{"formula": "gas-phase reaction GeCl4(NH3) → GeCl4 + NH3", "xc": "r²SCAN-D4//PBE0-D3(BJ)", "remark": "not checked against measurements", "reaction enthalpy for bond cleavage at 298 K [kJ mol⁻¹]": 18.9}
{"formula": "the gas-phase reaction Al(nPr)3 → Al(nPr)2 + nPr", "xc": "PBE0-D3(BJ)", "remark": "not checked against measurements", "reaction enthalpy for bond cleavage at 298 K [kJ mol⁻¹]": 310.2, "entropy change of the reaction at 298 K and 1 bar [J/(mol K)]": 213}
{"formula": "gas-phase reaction BiH2 → BiH + H", "xc": "ωB97M(2)//PBE0-D3(BJ)", "remark": "not checked against measurements; spin-orbit coupling is treated only roughly", "reaction enthalpy for bond cleavage at 298 K [kJ mol⁻¹]": 204.0}
{"formula": "gas-phase reaction InH2(NHtBu) → InH2 + NHtBu", "xc": "ωB97M(2)//PBE0-D3(BJ)", "remark": "not checked against measurements", "reaction enthalpy for bond cleavage at 298 K [kJ mol⁻¹]": 306.3}
{"formula": "gas-phase reaction Ge(nPr)Cl3 → GeCl3 + nPr", "xc": "CCSD(T)//PBE0-D3(BJ)", "reaction enthalpy for bond cleavage at 298 K [kJ mol⁻¹]": 332.0}
{"formula": "the gas-phase reaction MoCl5(hmds) → MoCl5 + hmds", "case": "hmds: bis(trimethylsilyl)amido", "xc": "r²SCAN-D4//PBE0-D3(BJ)", "remark": "not checked against measurements", "reaction enthalpy for bond cleavage at 298 K [kJ mol⁻¹]": 143.0}
{"formula": "gas-phase reaction Li(Me-amd) → Li + Me-amd", "case": "Me-amd: N,N'-dimethylacetamidinato", "xc": "ωB97M-V//PBE0-D3(BJ) in PySCF", "remark": "not checked against measurements", "reaction enthalpy for bond cleavage at 298 K [kJ mol⁻¹]": 372.4}
{"formula": "gas-phase reaction Al(CF3)3 → Al(CF3)2 + CF3", "xc": "ωB97M(2)//PBE0-D3(BJ)", "remark": "not checked against measurements", "reaction enthalpy for bond cleavage at 298 K [kJ mol⁻¹]": 314.4}